DFT results

Compound  Symmetry  Case  Method  Remark  Lattice thermal conductivity at 200 K [W/(m K)]  Lattice thermal conductivity at 400 K [W/(m K)]  Lattice thermal conductivity at 600 K [W/(m K)]
zinc blende InAs  F-43m, cubic  H-for-As substitution (H_As), zero net charge, vacancy-interstitial-type complex with hydrogen off-center, concentration 1x10^20 cm^-3  HSE06 (partly with r²SCAN force constants) + T-matrix and Boltzmann transport  the same calculation in r2SCAN missed its lab check; from a small supercell, whose images affect the defect strongly  14.0  8.56  6.25
Si-I  -  Pd interstitial (Pd_i), electrically neutral, 1x10^20 defects/cc  PBEsol (partly with r²SCAN force constants) + T-matrix and Boltzmann transport  the same calculation in r2SCAN missed its lab check; rough, as an atom is too loosely held to be harmonic  66.1  41.9  31.0
α-Al2O3  R-3c, rhombohedral  F interstitial (F_i), defects of charge +1 at 1×10²⁰ cm⁻³, no scattering by free electrons or holes, mean over crystal directions  PBEsol (partly with r²SCAN force constants) + T-matrix and Boltzmann transport  the same calculation in r2SCAN missed its lab check on dopants that give free carriers; the defect's scattering is probably a little low; may not be converged in the phonon mesh  44.9  20.7  14.1